First-principles data

- CdFeF₆ (P-1): r2SCAN+U calculated electronic band gap 0.20 eV
- W₆OsBe (Pm-3): r2SCAN meta-GGA calculated electronic band gap 0.00 eV
- Cs2NaYBi2 (P-4m2): HSE06 hybrid DFT calculated electronic band gap 1.56 eV
- CaGe2O5 (P-1): DD-r2SCANH with spin-orbit coupling calculated electronic band gap 6.11 eV
- Ba₂CoN₂ (I4/mmm): DFT (PBE) calculated electronic band gap 0.00 eV
- Ba₂PbTiO₆ (Fm-3m): HSE06 hybrid DFT calculated electronic band gap 3.10 eV
- Pb₂YCl₇ (Cmc2₁): HSE06 hybrid DFT calculated electronic band gap 4.60 eV
- ScUO₄ (I4/mcm): HSE06 hybrid DFT calculated electronic band gap 3.05 eV
- Sb₂O₂S (I4/mmm): HSE06 hybrid DFT calculated electronic band gap 0.72 eV
- α-LiAlO2 (R-3m): HSE06 hybrid DFT calculated electronic band gap 8.43 eV
- TiTeSe (P21/m): r2SCAN+D4 calculated electronic band gap 0.00 eV
- CsRbPoF6 (F-43m): DD-r2SCANH with spin-orbit coupling calculated electronic band gap 7.53 eV
- Ca₃CSb (Pm-3m): DFT (PBE) calculated electronic band gap 0.00 eV
- triclinic ruthenium tetraphosphide: DD-r2SCANH with spin-orbit coupling calculated electronic band gap 1.66 eV [observed: band gap = 0.64 eV (h, triclinic, powder, 400 to 550 K, thermal gap, twice the resistivity activation energy, resistivity vs temperature)]
- orthorhombic GeS (Pnma): HSE06 hybrid DFT calculated electronic band gap 1.71 eV [observed: band gap = 1.8 eV (orthorhombic)]
- Li₃NbTe₄ (P-43m): HSE06 hybrid DFT calculated electronic band gap 2.17 eV